{"formula": "A15 Mo3Ga", "sg": "Pm-3n", "case": "on the lattice of Mo3Al", "xc": "LDA", "electronic density of states near the Fermi level (within about 0.2 eV) [states/eV per atom]": 0.451}